Crystal	Space group	Case	Functional	Remark	Ionization energy [eV]
Sb2TeSe2 (0001) surface	R-3m, #166	-	r2SCAN+rVV10	-	5.42
Cu2TiSe3	C2/m	(20-1) surface	r2SCAN	-	5.31
K2BeO2	P21/c	(011) surface	r2SCAN	-	2.42
triclinic nickel metavanadate (010) surface	-	-	r2SCAN	-	7.40
Sr3Ga2O6 (001) surface	I4/mmm, #139	-	r2SCAN	-	4.26
TiSi2O6 (110) surface	C2/c, #15	-	r2SCAN	-	7.76
Ga3SiCN3 (010) surface	Pm, #6	-	r2SCAN	-	4.82
ErHPo (11-22) surface	P-6m2, #187	-	r2SCAN	4f levels left out	4.55
aragonite-type lanthanum borate (101) surface	-	-	r2SCAN+rVV10	-	5.73
strontium nickel molybdate (Sr2NiMoO6)	I4/m, #87	(100) surface plane	r2SCAN+U	-	5.86
Rb2SiP2 (010) surface	Ibam, #72	-	r2SCAN+rVV10	-	2.19
SrTi(BO3)2 (10-14) surface	R-3, #148	-	r2SCAN	-	6.51
AgCdGaTe3 (310) surface	C2221, #20	-	r2SCAN+rVV10	-	5.33
Ge2SiAs3	C2/m	(20-1) surface	r2SCAN+rVV10	-	5.26
pyrochlore yttrium pyrogermanate (211) surface	-	-	r2SCAN	-	6.10
Al2GeO5 (001) surface	I41/amd, #141	-	r2SCAN	-	7.41